F6LaSc (100) (space group Fm-3m) (outermost layer F, subsurface LaScF4) was studied in r²SCAN, where its outward displacement of the outermost F atoms relative to the slab centre equals -0.03 Å. Within r²SCAN, CTa2 (110) (space group Pnnm) (outermost layer Ta, subsurface Ta and 2 C) is found to have an outward displacement of the outermost Ta atoms relative to the slab centre of -0.17 Å. Within r2SCAN+U, Co2F7K3 (311) (space group C2) (outermost layer KF, subsurface Co and 2 F) is found to have an outward displacement of the outermost K atoms relative to the slab centre of -0.08 Å and an outward displacement of the outermost F atoms relative to the slab centre of -0.19 Å. 2H-BaMnO3 (21-30) (space group P63/mmc) (outermost layer O, subsurface O, Ba and O) was studied in r2SCAN+U, where its outward displacement of the outermost O atoms relative to the slab centre equals -0.14 Å. BiF5 (210) (space group I4/m) (outermost layer 2 F (out of BiF5), subsurface BiF3 (out of BiF5) and BiF5) was studied in r2SCAN+rVV10, where its outward displacement of the outermost F atoms relative to the slab centre equals -0.03 Å. Within r²SCAN, the (0001) surface of tistarite (O3Ti2) (outermost layer Ti, subsurface 3 O) is found to have an outward displacement of the outermost Ti atoms relative to the slab centre of -0.50 Å. Within r²SCAN, the (10-10) surface of VSe (space group P63/mmc) (ending in Se over 2 V) is found to have an outward displacement of the outermost Se atoms relative to the slab centre of 0.03 Å. Within r²SCAN, the (20-1) surface of monoclinic Gd2O3 (space group C2/m) (ending in O over O and 2 Gd) is found to have an outward displacement of the outermost O atoms relative to the slab centre of -0.09 Å. AlB2-type B2Mn (0001) (space group P6/mmm) (outermost layer a half layer of Mn, subsurface 2 B) was studied in r²SCAN, where its outward displacement of the outermost Mn atoms relative to the slab centre equals -0.28 Å. Within r²SCAN, Ni8Pd (301) (space group I4/mmm) (outermost layer Ni8Pd, subsurface Ni8Pd) is found to have an outward displacement of the outermost Ni atoms relative to the slab centre of -0.03 Å and an outward displacement of the outermost Pd atoms relative to the slab centre of 0.10 Å. Within r²SCAN, AgMo6S8 (01-12) (space group R-3) (outermost layer S, subsurface S and Mo) is found to have an outward displacement of the outermost S atoms relative to the slab centre of 0.10 Å. Within r²SCAN, AuLi2Sn2 (103) (space group I41/amd) (outermost layer Li, subsurface Li and AuSn2) is found to have an outward displacement of the outermost Li atoms relative to the slab centre of -0.32 Å. Cr3Si-type AlMo3 (111) (outermost layer a half layer of Al, subsurface 3 Mo) was studied in r²SCAN, where its outward displacement of the outermost Al atoms relative to the slab centre equals -0.10 Å. Within r²SCAN, the (010) surface of krauskopfite (BaSi2O4(OH)2·2H2O) (outermost layer H (out of O2H), subsurface H, OH, O, H, SiOH, 2 O (out of O2H) and BaO) is found to have an outward displacement of the outermost H atoms relative to the slab centre of -1.52 Å. Within r²SCAN, BiO6RuSc (10-12) (space group P-31c) (outermost layer 2 O, subsurface O) is found to have an outward displacement of the outermost O atoms relative to the slab centre of -0.08 Å. Within r²SCAN, the (001) surface of Ca2VN3 (space group C2/c) (ending in N over Ca) is found to have an outward displacement of the outermost N atoms relative to the slab centre of -0.09 Å. Au3Ba4Si20 (110) (space group Pm-3n) (outermost layer a half layer of BaAu, subsurface Si) was studied in r²SCAN, where its outward displacement of the outermost Ba atoms relative to the slab centre equals -0.46 Å and its outward displacement of the outermost Au atoms relative to the slab centre equals -0.48 Å. Hf3N4 (001) (space group C2/m) (outermost layer N, subsurface Hf) was studied in r²SCAN, where its outward displacement of the outermost N atoms relative to the slab centre equals -0.04 Å. Within r2SCAN+rVV10, AgCrP2S6 (010) (space group P2/c) (outermost layer Ag, subsurface 2 S) is found to have an outward displacement of the outermost Ag atoms relative to the slab centre of -0.51 Å. Pd2SbY (111) (space group Fm-3m) (outermost layer a half layer of Sb, subsurface Pd) was studied in r²SCAN, where its outward displacement of the outermost Sb atoms relative to the slab centre equals -0.21 Å. Within r²SCAN, CuHfS4Y (011) (space group Imma) (outermost layer a half layer of Y, subsurface Cu) is found to have an outward displacement of the outermost Y atoms relative to the slab centre of -0.23 Å. Within r2SCAN+rVV10, the (101) surface of CeTeCl (space group Pnma) (ending in CeTe over Te) is found to have an outward displacement of the outermost Ce atoms relative to the slab centre of -0.35 Å and an outward displacement of the outermost Te atoms relative to the slab centre of 0.24 Å. C2FeSc (100) (space group P4/nmm) (outermost layer C2FeSc, subsurface C2FeSc) was studied in r²SCAN, where its outward displacement of the outermost Sc atoms relative to the slab centre equals -0.18 Å and its outward displacement of the outermost Fe atoms relative to the slab centre equals 0.04 Å. Within r²SCAN, cubic S2Ti (110) (space group Fd-3m) (outermost layer a half layer of S2Ti, subsurface S2Ti) is found to have an outward displacement of the outermost Ti atoms relative to the slab centre of -0.52 Å and an outward displacement of the outermost S atoms relative to the slab centre of 0.10 Å. Cr2GaNaO8 (11-2) (space group C2/m) (outermost layer O, subsurface O) was studied in r²SCAN, where its outward displacement of the outermost O atoms relative to the slab centre equals 0.08 Å. GdRbTe4 (101) (space group P4/nbm) (outermost layer Te, subsurface Te) was studied in r2SCAN+rVV10, where its outward displacement of the outermost Te atoms relative to the slab centre equals -0.08 Å. The (001) surface of LiCuVO4 (space group Imma) (ending in half a plane of Li over 2 O) was studied in r²SCAN, where its outward displacement of the outermost Li atoms relative to the slab centre equals -0.26 Å. CuO8P2Ti (011) (space group P21/m) (outermost layer a half layer of O, subsurface Cu, a half layer of O and P) was studied in r²SCAN, where its outward displacement of the outermost O atoms relative to the slab centre equals -0.53 Å. Within r²SCAN, Hf2NiP (100) (space group P21/m) (outermost layer P, subsurface Hf) is found to have an outward displacement of the outermost P atoms relative to the slab centre of -0.07 Å. C26H22Bi2Br6S4 (01-1) (space group P-1) (outermost layer H, subsurface H and Br) was studied in r2SCAN+rVV10, where its outward displacement of the outermost H atoms relative to the slab centre equals 0.15 Å. The (101) surface of Co5Ga6 (space group Immm) (ending in half a plane of Co over 2 Ga) was studied in r²SCAN, where its outward displacement of the outermost Co atoms relative to the slab centre equals -0.12 Å. Within r²SCAN, H5MnRb3 (100) (space group I4/mcm) (outermost layer Rb, subsurface 2 H) is found to have an outward displacement of the outermost Rb atoms relative to the slab centre of -0.10 Å.